Calculated properties

## initially clean Mo(100) with 7.6 F atoms added per nm², recoil ejection of MoF from the surface, whole MoF group kicked away from the surface along its normal, ligands shared with neighbours included, 8 Mo-Mo and 1 F-Mo surface bonds, Mo 1.60 Å below the topmost atom, 0.79 nm² slab cell at 0 K, single trajectory, 7.767 eV recoil
r2SCAN molecular dynamics results
largest displacement in the slab (as the MoF comes clear): 0.22 Å

## the gas-phase abstraction Ru(CH2CHCH2)2(cod) + H → Ru(cyclo[CH2CH2CHCHCH2CHCHCH])(CH2CHCH2)2 + H2, cod: 1,5-cyclooctadiene
PW6B95-D3(BJ)//ωB97X-D3(BJ) results
remark: the same calculation in ωB97M-V missed its lab check on activation energies
activation enthalpy at 298 K (from separated reactants, doublet path): 4.3 kJ/mol

## regular Ge-Ge bond near the nitrided GeO2/Ge(001) interface, 1.1 Å into the Ge from interface 2, total charge 0, reaction: among the atoms of Ge-Ge + NH3, a step that breaks Ge-N, Ge-Ge and N-H and forms Ge-H, Ge-H, Ge-O and Ge-N
HISS results
remark: one path at one site in one model; a more direct path may be much lower; an end point may not be fully relaxed; more than one step, with one saddle converged; not checked against measurements
reverse barrier: 1.10 eV

## isolated Co adatom on Al(111) whose top layer contains Bi at a fraction of 1/4
r2SCAN+rVV10 results
remark: the added element's arrangement is assumed
distance to the nearest Al atom (at the easiest hop's saddle): 2.28 Å
height above the clean surface's outermost atom (at the easiest hop's saddle): 0.47 Å
magnitude of its Hirshfeld spin moment (at the easiest hop's saddle): 1.41 μB

## a-SiO2 surface at a coverage of 4.1 OH/nm², band of the C-C stretch of CH3 bonded to C (mixed with the rock of CH3 bonded to C; the higher in wavenumber of 2 such; 2 modes per cell) at the reacting site after the step O-H* + O-Hf(NEtMe)3* → (O)2Hf(NEtMe)2* + HNEtMe (earlier: Hf(NEtMe)4 binds at O-H and loses NEtMe as HNEtMe), supercell cross-section 1.5 nm²
rev-vdW-DF2 results
remark: such values missed their lab check in r2SCAN+rVV10; one small patch, and a learned potential made the glass; the product may have lower forms
harmonic wavenumber (intensity-weighted mean): 1044 cm-1

## layered hexagonal (held flat) GaN with Zn on 25% of the cation sites and Sn on 25% of the cation sites, stress-free, one quasi-random Ga24Zn12Sn12N48 cell
r2SCAN+rVV10 results
volume per cation site: 24.20 Å³
c/a ratio: 1.407

## amorphous gallium zinc oxide with an atomic Ga:Zn ratio of 1:1, O atom (bonded to 1 Ga and 2 Zn at 1.81 to 1.90 Å), quenched sample no. 3, free of defects
r2SCAN with semicore states results
remark: such values missed their lab check; a learned potential made the glass
quadrupole coupling C_Q of ¹⁷O: 5.27 MHz

## InGaZnO4 (R3m) with Zr on 4% of the Zn sites (4.9×10²⁰ cm⁻³), crystal with Ga and Zn in separate layers, periodic array of neutral dopants, at the undoped r2SCAN lattice, no spin-orbit coupling
r2SCAN meta-GGA results
remark: the same calculation in HSE06 missed its lab check
theoretical change in the band gap on doping (between the host-like band edges): 0.004 eV

## originally adsorbate-free Ge(100) with buckled dimer rows in p(2×2) order, with 12.5 N nm⁻² added by adsorption, 1.28 nm^2 surface supercell
r2SCAN+rVV10 results
remark: a rebuilt layer, which a real surface needn't reach
mean Bader charge before the modification (surface Ge bonded to 2 N of the added atoms): -0.01 e
mean Bader charge after the modification (surface Ge bonded to 2 N of the added atoms): 1.07 e
mean length of the intact back bonds to Ge before the modification (surface Ge bonded to 2 N of the added atoms): 2.465 Å
mean length of the intact back bonds to Ge after the modification (surface Ge bonded to 2 N of the added atoms): 2.478 Å

## rutile titanium dioxide (P4_2/mnm, No. 136), Ir_Ti defect, charge 0, spin 1/2, about C2h symmetry, nucleus: Ir with 6 O at 1.96 to 2.02 Å, part of the defect and with the most spin
HSE06 hybrid DFT results
remark: transition-metal guests' couplings missed their lab check; much of the isotropic part may be the PAW potential's error; the PAW potential made test molecules' isotropic parts too large; the orbital term is left out, and may be large; the isotropic part lacks core polarization; in a test radical the isotropic part was over 25% off the all-electron value
isotropic ¹⁹³Ir hyperfine coupling a: -74.2 MHz

## amorphous In-Zn oxide (In:Zn = 1:1), hydroxyl's O at an O vacancy holding two H (charge +2)
r2SCAN ΔSCF results
remark: a learned potential made the glass; some sites aren't minima in HSE06; some sites include a lasting rearrangement of the glass
scatter (1σ) of the core-level O 1s binding-energy shift (over 7 sites): 0.20 eV

## clean GaP(001)-2×4 with mixed dimers, reaction Sb(CH3)3(g) → Sb(CH3)2* + CH3* (dissociative adsorption; Sb(CH3)2 goes to the P atom and CH3 to the Ga atom) at the two atoms of one dimer (bare Ga and bare P), slab area 2.36 nm² per cell
transition-state theory on rev-vdW-DF2//r2SCAN+rVV10 results
remark: r2SCAN+rVV10 missed its lab check on barriers
log10 of the rate of crossing the barrier in s⁻¹ (from the gas at 1 Torr, per free site, 400 °C): -3.5
log10 of the rate of crossing the barrier in s⁻¹ (from the gas at 1 Torr, per free site, 550 °C): -2.4
log10 of the rate of crossing the barrier in s⁻¹ (from the gas at 1 Torr, per free site, 700 °C): -1.6
log10 of the rate constant of crossing the barrier in s⁻¹ (from the adsorbed state, 400 °C): 1.3
log10 of the rate constant of crossing the barrier in s⁻¹ (from the adsorbed state, 550 °C): 3.4
log10 of the rate constant of crossing the barrier in s⁻¹ (from the adsorbed state, 700 °C): 4.8